Simulation summary

At the ωB97X-D3(BJ) level, gaseous SiFBrI⁺ (singlet, cation of: bromofluoroiodosilyl radical) shows a Si Hirshfeld charge of 0.60 e, a F Hirshfeld charge of -0.10 e, a Br Hirshfeld charge of 0.19 e and an I Hirshfeld charge of 0.31 e.